At the r²SCAN+SOC level, TiSiGe [No. 38] (+1.5% equibiaxial strain in (010)) shows an electronic density of states near the Fermi level (within about 0.2 eV) of 0.252 states/eV per atom. At the AM05 level, Zn$_2$Si [No. 225] shows an electronic density of states near the Fermi level (within about 0.2 eV) of 0.222 states/eV per atom and a ⟨v$_F$⟩ of 10.23 10⁵ m/s. According to r²SCAN, Sc$_4$PTeSeS [No. 10] has an electronic density of states near the Fermi level (within about 0.2 eV) of 0.454 states/eV per atom. At the BEEF-vdW level, BaCd$_2$Al [No. 63] (at the lattice parameters of BaZn$_2$Al) shows an electronic density of states near the Fermi level (within about 0.2 eV) of 0.499 states/eV per atom. At the LDA+SOC level, MgRuIn [No. 38] shows an electronic density of states near the Fermi level (within about 0.2 eV) of 0.449 states/eV per atom. According to LAK, Hf$_4$Ge$_3$Sn [No. 35] has an electronic density of states near the Fermi level (within about 0.2 eV) of 0.505 states/eV per atom. According to OFR2, Hf$_5$Zn$_3$ [No. 123] has an electronic density of states near the Fermi level (within about 0.2 eV) of 0.628 states/eV per atom. According to vdW-DF, Zr5Au4Co [P4/mmm] (on the lattice of Zr5Rh4Co) has an electronic density of states near the Fermi level (within about 0.2 eV) of 1.023 states/eV per atom. According to r²SCAN, MgPd$_5$AlGa [No. 107] has an electronic density of states near the Fermi level (within about 0.2 eV) of 0.330 states/eV per atom. At the LDA level, AgCuPS$_4$ [No. 82] (+1.5% equibiaxial strain in (001)) (remark: doubtful: the average over energy may be far from the value at the Fermi level itself, and can even change the other way) shows an electronic density of states near the Fermi level (within about 0.2 eV) of 0.599 states/eV per atom. According to LDA, ScTiIr2 [P4/mmm] has an electronic density of states near the Fermi level (within about 0.2 eV) of 0.575 states/eV per atom and a ⟨v$_F$⟩ of 4.253 10⁵ m/s. According to BLYP, niggliite (PtSn) (biaxially strained by +2.25% in the (11$\bar{2}$0) plane, cell otherwise fixed) has an electronic density of states near the Fermi level (within about 0.2 eV) of 0.431 states/eV per atom and a ⟨v$_F$⟩ of 8.499 10⁵ m/s. At the SOGGA11 level, V7Pt [I4/mmm] shows an electronic density of states near the Fermi level (within about 0.2 eV) of 0.758 states/eV per atom. At the r²SCAN level, BaZnSi [No. 194] (+1.2% equibiaxial strain in (10$\bar{1}$0)) shows an electronic density of states near the Fermi level (within about 0.2 eV) of 0.245 states/eV per atom, an E$_{strain}$ of 2.326 meV atom⁻¹ and an average in-plane stress (tensile positive) of 1.198 GPa. According to SOGGA11, Zr$_3$Nb$_3$Ir$_2$ [No. 25] (+1.12% shear, axes [100] and [001]) has an electronic density of states near the Fermi level (within about 0.2 eV) of 0.863 states/eV per atom. According to SCAN, PdAu$_2$In$_4$ [No. 166] has an electronic density of states near the Fermi level (within about 0.2 eV) of 0.364 states/eV per atom. According to WC, CaCu$_4$In [No. 216] (at p = 2 GPa) has an electronic density of states near the Fermi level (within about 0.2 eV) of 0.452 states/eV per atom. At the optB88-vdW level, Cr$_2$Ru [No. 227] (at p = 4.5 GPa) shows an electronic density of states near the Fermi level (within about 0.2 eV) of 0.747 states/eV per atom. According to rSCAN, Ca5Au4Cd [P4/mmm] (remark: doubtful) has an electronic density of states near the Fermi level (within about 0.2 eV) of 0.636 states/eV per atom. According to GGA-PBEsol, Cr2AlN [P63/mmc] has an electronic density of states near the Fermi level (within about 0.2 eV) of 0.881 states/eV per atom, a spin polarization ratio near the Fermi energy of -9.08 %, a VRH shear modulus G of 96.25 GPa, an aggregate Young's modulus Y (VRH) of 246.9 GPa, a c$_{11}$ of 296.9 GPa and a c$_{12}$ of 73.85 GPa. At the r²SCAN level, InCrFBrCl [No. 25] (moments aligned ferromagnetically) shows an electronic density of states near the Fermi level (within about 0.2 eV) of 0.166 states/eV per atom, a spin polarization ratio near the Fermi energy of 100 % and a highest spin magnetic moment among all atomic sites of 3.777 Bohr magnetons. At the r²SCAN level, Mn2Pd5Co [P3m1] shows an electronic density of states near the Fermi level (within about 0.2 eV) of 0.576 states/eV per atom, a spin polarization ratio near the Fermi energy of -28.39 % and a highest spin magnetic moment among all atomic sites of 4.065 Bohr magnetons. According to GGA-PBEsol, Y$_2$BiN$_2$ [No. 139] has an electronic density of states near the Fermi level (within about 0.2 eV) of 0.925 states/eV per atom. At the GGA-PBEsol level, γ''-NbNi$_3$ (ε_[001] = -1%, uniaxial) shows an electronic density of states near the Fermi level (within about 0.2 eV) of 0.417 states/eV per atom, a ⟨v$_F$⟩ of 4.052 10⁵ m/s, an E$_{strain}$ of 0.892 meV atom⁻¹ and a σ (uniaxial, tension positive) of -2.187 GPa.